{"formula": "Pb₁₆AuZr₁₅O₄₈", "sg": "P1", "xc": "r²SCAN", "formation energy from the elements [eV atom⁻¹]": -2.56}
{"formula": "Sc₃SiC", "sg": "P4/mbm", "xc": "r²SCAN", "formation energy from the elements [eV atom⁻¹]": -0.78}
{"formula": "Bi₃Ga₅O₁₂", "sg": "Ia3̄d", "xc": "r²SCAN", "formation energy from the elements [eV atom⁻¹]": -1.78}
{"formula": "Fe3Co4", "sg": "I4/mmm", "xc": "r²SCAN", "formation energy from the elements [eV atom⁻¹]": -0.08}
{"formula": "Be36Ge(CN2)35N2", "sg": "I-42m", "xc": "r²SCAN", "formation energy from the elements [eV atom⁻¹]": -0.51}
{"formula": "BiCoO₃ (bismuth cobaltite)", "sg": "Pnma", "xc": "r2SCAN+U", "formation energy from the elements [eV atom⁻¹]": -1.21}
{"formula": "UFe2Al10", "sg": "Cmcm", "xc": "r²SCAN", "formation energy from the elements [eV atom⁻¹]": -0.25}
{"formula": "ThCr2Si2-type BaCu₂S₂", "xc": "r²SCAN", "formation energy from the elements [eV atom⁻¹]": -1.12}
{"formula": "Sc₃PTe₃", "sg": "P2₁/m", "xc": "r2SCAN+rVV10", "formation energy from the elements [eV atom⁻¹]": -1.46}
{"formula": "ordered Mg₀.₇₅Zn₀.₂₅O", "sg": "Pm3̄m", "xc": "r²SCAN", "formation energy from the elements [eV atom⁻¹]": -2.64}
{"formula": "elpasolite cesium sodium yttrium fluoride", "xc": "r²SCAN", "formation energy from the elements [eV atom⁻¹]": -3.60}
{"formula": "DyBr2Cl", "sg": "C2/m", "xc": "optB86b-vdW", "formation energy from the elements [eV atom⁻¹]": -2.09}